Computed values

- Ba2Sr2HfNbTi2O12 (P-4m2, no. 115): PBE (remark: doubtful: it includes the strain energy of another functional's geometry) excess enthalpy over a mechanical mixture of P4/nmm BaSrHfTiO6 and P4/nmm BaSrNbTiO6 2.949 meV atom⁻¹